Calculated properties

amorphous Al2O3 with 7.2×10¹⁴ OH/cm², reaction O-H* + MoO2Cl2 → O-MoO2Cl* + HCl at a full inhibitor layer of butylamine (bound by BuNH2 + OH* → C4H10N* + H2O; 3.6 per nm²), less one molecule per cell,, 10 Pa gas pressure, 1.11 nm² cell; transition-state theory on r2SCAN+rVV10 (remark: not checked against measurements; an unconfirmed saddle; one patch of a glass that a learned potential made; the slab has a lower form; with estimated vibrations); activation energy of the reaction from the adsorbed state, from the local Arrhenius slope at 400 °C 0.78 eV; log10(A / s⁻¹) for the reaction from the adsorbed state at 400 °C 13.2; log10 of the forward rate constant from the adsorbed state (s⁻¹) at 400 °C 7.4; log10(k_rev/s⁻¹) at 400 °C 8.5; log10 of the reactive uptake coefficient at 400 °C -0.6